crystal, symmetry, system, functional, remark, result, measured
monoclinic Cd3O4Zn(010) surface, No. 12, 6.6 Å thick layer, MACE-MPA-0 (machine-learned potential), -, E_surf 1.00 J m-2, -
rhombohedral Sb2Te3, No. 166, "neutral Te-on-Sb antisite defect, 35-atom supercell", PBE+D3(BJ), -, average nearest-neighbor outward relaxation at the defect site 0.029 Å; displacement d_max of the most displaced host atom 0.057 Å, -
zinc-blende InAs, F-43m, "(110) surface, 8.6 Å film", PBEsol, -, E_surf 0.53 J m-2, "surface energy 0.43 J/m² (single crystal, (110) face, indentation)"
indite (FeIn2S4), -, "substitutional Co impurity at the In site, x_Co = 25%", PBEsol, doubtful: the smearing may have much effect on the result, total spin moment per cell 7.919 μB, -
hexagonal PTa(11-20) surface, No. 187, 9.9 Å thick layer, r2SCAN, -, density of electronic states g(E) within roughly 0.2 eV on either side of the Fermi level 0.386 states/eV per atom, -
trigonal AlN3Sc2(10-10) surface, No. 164, 8.0 Å thick layer, vdW-DF, doubtful: it includes the strain energy of another functional's geometry, E_surf 3.15 J m-2, -
monoclinic NbS8Sn2W, No. 8, -, optB86b-vdW, doubtful: it includes the strain energy of another functional's geometry, E_f -0.56 eV per atom, -
tetragonal CHf5N4, No. 87, "neutral Hf monovacancy (next to 2 C and 4 N), 30-atom supercell", PW91, -, density of electronic states g(E) within roughly 0.4 eV on either side of the Fermi level 0.229 states/eV per atom, -
hexagonal AlV, No. 187, -, PBEsol, -, E_f -0.15 eV per atom, -
Al3N2As, Cm, "Ge substituting for As, 1 in 5", PBE, -, lattice parameter along the a axis 5.850 Å; length of lattice vector b 10.42 Å; lattice parameter c 3.220 Å; average of the 4 shortest interatomic distances from the doping site 2.474 Å; relative change in volume per atom -0.508 %, -
Mg3Zn2O5, Immm, "(010) surface, 6.4 Å film", PBEsol, -, electron affinity 2.77 eV, -
orthorhombic AlBNP, No. 24, -, LDA, -, E_f -0.64 eV per atom, -